(Ca,Ta)-codoped Hf0.5Zr0.5O2 in the non-polar Pbcn phase, with Ca on 3.12% and Ta on 6.25% of cation sites, stress-free, one quasi-random Zr15Hf14Ta2CaO64 cell by r2SCAN+rVV10 -> effective coordination number of Ta 5.7, mean bond length of Ta 1.991 Å, effective coordination number of Hf 5.8, mean bond length of Hf 2.079 Å, effective coordination number of Zr 5.7, mean bond length of Zr 2.093 Å
Zn/Ta co-substituted rutile TiO2 (2 Zn and 4 Ta per 12 f.u., each replacing one Ti), lowest arrangement found, stress-free, space group Cmmm by r2SCAN+rVV10 (remark: not checked against measurements) -> effective coordination number of Ta 5.8, largest displacement of Ta from its ideal site 0.07 Å, mean bond length of Zn 2.085 Å, shortest bond of Zn 2.042 Å, effective coordination number of Zn 6, largest displacement of Zn from its ideal site 0.00 Å